Simulation summary

HSE06 ΔSCF on r²SCAN+rVV10 geometries run on hydroxylated bixbyite In2O3(111), with 3.4 bridging OH per nm², surface In atom (bonded to 5 O, and to N of the adsorbate; 1.1 Å below the adsorbate-free surface's top heavy atom) beside the adsorbed product of the step O-Sn(NMe2)3* + H2O → O-Sn(NMe2)2(OH)* + HNMe2 (earlier: Sn(NMe2)4 binds at O-H and loses NMe2 as HNMe2), coverage 0.56 per nm² (remark: its lab check passed, but had no case like this; its calibration, in a metal, may not carry over; the product may have lower forms) finished: In 3d5/2 BE (vs. E_vac of the adsorbate-free surface, one-point calibration to experiment) = 448.36 eV